{"formula": "Ta2NbN3", "sg": "P-62c", "case": "(10-10) surface, 4.5 Å film", "xc": "DFT-LDA", "work function Φ [eV]": 4.38}
{"formula": "β-brass (CuZn)", "sg": "Pm-3m", "case": "(110)-oriented surface, 6.3 Å film", "xc": "DFT (PBE)", "work function Φ [eV]": 4.57}
{"formula": "TiBr3", "sg": "R-3", "case": "sheet, 2 layers", "xc": "PBE+D3(BJ)", "work function Φ [eV]": 4.96}
{"formula": "trigonal SnSTe", "sg": "P3m1", "case": "atomically thin sheet, 3 layers", "xc": "r2SCAN+rVV10", "remark": "doubtful", "work function Φ [eV]": 5.05}